DFT results

HSE06 hybrid DFT run on C1 Si1 Sn8 [I-4] finished: shear modulus (VRH average) = 35.96 GPa, Hill-averaged Young's modulus = 89.06 GPa, elastic constant C11 = 97.11 GPa, elastic constant C12 = 31.50 GPa, elastic constant C13 = 40.30 GPa, elastic constant C33 = 92.44 GPa
PET-MAD-S 1.6 (machine-learned potential) run on Cs3RbCu2P2 [Pm] finished: shear modulus (VRH average) = 12.89 GPa, Hill-averaged Young's modulus = 32.94 GPa, ν_VRH = 0.278, longitudinal sound velocity v_l (polycrystalline) = 3.087 km/s, v_t (polycrystal) = 1.713 km/s, Debye temperature derived from elastic moduli = 179.3 K
EAM (force field) run on Fe4Ag5 [I4/mmm] finished: shear modulus (VRH average) = 46.33 GPa, Hill-averaged Young's modulus = 123.6 GPa, elastic constant C11 = 202.4 GPa, elastic constant C12 = 65.26 GPa, elastic constant C13 = 104.5 GPa, elastic constant C33 = 164.7 GPa
SevenNet-0 (machine-learned potential) run on ordered AlSb0.2As0.8 [Immm] finished: shear modulus (VRH average) = 31.14 GPa, Hill-averaged Young's modulus = 81.51 GPa, ν_VRH = 0.309, longitudinal sound velocity v_l (polycrystalline) = 4.897 km/s, v_t (polycrystal) = 2.576 km/s, Debye temperature derived from elastic moduli = 317.6 K
PET-MAD-S 1.6 (machine-learned potential) run on Cd1 Cl6 K1 Tl1 [P312] finished: shear modulus (VRH average) = 6.45 GPa, Hill-averaged Young's modulus = 17.00 GPa, elastic constant C11 = 35.45 GPa, elastic constant C12 = 19.31 GPa, elastic constant C13 = 10.88 GPa, elastic constant C33 = 12.93 GPa
MACE-MPA-0 (machine-learned potential) run on Fe2 Mn1 Pt1 [R-3m] (remark: not the ground state) finished: shear modulus (VRH average) = 64.94 GPa, Hill-averaged Young's modulus = 169.2 GPa, elastic constant C11 = 293.4 GPa, elastic constant C12 = 96.75 GPa, elastic constant C13 = 58.66 GPa, elastic constant C33 = 273.5 GPa
r2SCAN meta-GGA run on Ag1 Hf1 O5 P1 [C2/c] finished: shear modulus (VRH average) = 35.57 GPa, Hill-averaged Young's modulus = 95.62 GPa, ν_VRH = 0.344, longitudinal sound velocity v_l (polycrystalline) = 4.875 km/s, v_t (polycrystal) = 2.378 km/s
PET-OMAD-S (machine-learned potential) run on Cu3 Na1 S2 [P-3m1] finished: shear modulus (VRH average) = 10.12 GPa, Hill-averaged Young's modulus = 26.54 GPa, elastic constant C11 = 48.22 GPa, elastic constant C12 = 27.35 GPa, elastic constant C13 = 16.64 GPa, elastic constant C33 = 20.98 GPa